First-principles data

1. monoclinic C12H20N6O8S2Zn (space group C2/m, no. 12): HSE06 hybrid DFT calculated least direct gap 3.00 eV, calculated band gap with spin-orbit coupling 3.00 eV
2. CaPbMgO4 (space group Imma): r2SCAN meta-GGA calculated least direct gap 1.80 eV, calculated band gap with spin-orbit coupling 1.80 eV